First-principles data

Crystal, Symmetry, Theory, Formation energy from the elements [eV per atom]
Br2CsISn, P4/mbm, r²SCAN+rVV10, -1.25
BrI3Tl2, C2/m, r²SCAN+rVV10, -0.54
Br2La2Sn, R-3m, rev-vdW-DF2, -1.46
BaF5Sb, Pbcm, r²SCAN, -3.27
N7Nb5, Immm, PBEsol, -1.05
Bi2LiPt, P-3m1, r²SCAN, -0.42
ClSTi, Pmmn, rev-vdW-DF2, -1.66
CsS2Tm, P63/mmc, r²SCAN+rVV10, -2.17
C2CaNi, P4/mmm, r²SCAN, -0.11
Li2OsV5, P-4m2, r²SCAN, 0.26
post-perovskite CaO3Rh, -, PBEsol, -1.79
Ho2TaNbC4, Imma, r²SCAN, -0.64